Computed values

[MACE-MPA-0 (machine-learned potential)] Ni3PdSiGe3 in Pm, uniaxial strain ε = +3.6% along [100]: mean atomic volume = 14.0 Å³ per atom
[PBE+D3] In2SeS in P-6m2: lowest optical-branch frequency at the BZ center (negative for an imaginary mode) = 17.27 cm⁻¹
[HSE06@PBE] Ca3NF3 in Pm-3m: computed E_g (direct) = 3.441 eV
[vdW-DF] La3AlO6 in Pm (remark: doubtful): electron effective mass m* = 1.08 m_0
[LDA] γ-Li3AsO4 in Pnma: electron effective mass m* = 0.62 m_0
[r2SCAN0] CuPt-type InGaAs2: computed E_g (direct) = 1.046 eV [experiment: Ga0.5In0.5As (alloy, F-43m): band gap 0.75 eV]
[rVV10] NbMoSSe3 in P3m1: density ρ = 5.909 g/cm^3, average nearest-neighbor distance = 2.565 Å, lattice constant a = 3.396 Å, c = 12.88 Å, mean distance between the niobium site and the 6 closest atoms = 2.619 Å
[rev-vdW-DF2] Tl2ClI in Amm2, -0.8% biaxial strain in the (001) plane: lattice constant a = 4.981 Å, b-axis length = 4.489 Å, c = 12.55 Å, density ρ = 6.761 g/cm^3, average nearest-neighbor distance = 3.142 Å, shortest I nearest-neighbour distance = 3.294 Å